Simulation summary

Hf$_{2}$Si$_{2}$O$_{5}$N$_{2}$ in non-crystalline form, reaction Hf-N + HCl → Hf-Cl + H-N of one molecule with one Hf-N bond, at one 2.12 Å bond picked for a low transition state, with the attacked Hf bonded to 3 O and 2 N, and the leaving N to 1 Si and 2 Hf at angles of 99° and 135° to the bond, with the molecule beside it, before it reacts by r2SCAN+rVV10 (remark: a learned potential made the glass) → Bader charge on the attacked Hf atom 2.54 e, Bader charge of the leaving nitrogen -1.93 e, Bader charge of the chlorine from the molecule -0.36 e, Bader charge on the transferred H atom 0.36 e